First-principles data

ordered Ge0.375Si0.625 (space group P-4m2, #115), +3.6% biaxial strain parallel to (110)
functional: PET-OMat-S (machine-learned potential)
energy relative to the unstrained structure: 23.14 meV/atom
average in-plane normal stress (+ tensile, − compressive): 4.545 GPa